First-principles data

## NbTa2C3 in No. 164
r²SCAN results
density of states within about 0.2 eV of the Fermi level: 0.313 states/eV per atom

## L12 Pt3Mn in No. 221
LDA results
density of states within about 0.2 eV of the Fermi level: 0.855 states/eV per atom
spin polarisation near the Fermi level: 36.18 %
largest spin moment on one atom: 3.546 μB
experiment: ordered moment 3.6 μB (Cu3Au type, for Mn, 77 K, neutron diffraction and magnetization)

## KGdCo2O6 in P4/mmm, on the lattice of KScCo2O6
GGA-PBEsol results
density of states within about 0.2 eV of the Fermi level: 0.634 states/eV per atom
spin polarisation near the Fermi level: -46.08 %
largest spin moment on one atom: 6.782 μB

## Pt3Cd3Sn2 in No. 6, uniaxially strained by +3% along [001], zero transverse strain
GGA-PBEsol results
density of states within about 0.2 eV of the Fermi level: 0.342 states/eV per atom
energy relative to the unstrained cell: 4.157 meV/atom
uniaxial stress, positive in tension: 2.613 GPa

## VSeTe in No. 187
GGA-PBEsol results
density of states within about 0.2 eV of the Fermi level: 0.638 states/eV per atom
spin polarisation near the Fermi level: -31.17 %
largest spin moment on one atom: 0.985 μB

## P in No. 64, under an applied pressure of 1 GPa
LDA results
density of states within about 0.2 eV of the Fermi level: 0.087 states/eV per atom

## CSi7 in No. 8, ε_biax = -0.75% in the (001) plane
GGA-PBE results
density of states within about 0.2 eV of the Fermi level: 0.045 states/eV per atom

## PdNi in No. 187
GGA-PBEsol results
density of states within about 0.2 eV of the Fermi level: 1.947 states/eV per atom
mean Fermi velocity: 2.029 10⁵ m/s
spin polarisation near the Fermi level: -82.10 %
shear modulus (Hill average): 64.39 GPa
Young's modulus (Hill average): 174.9 GPa
elastic constant C11: 298.8 GPa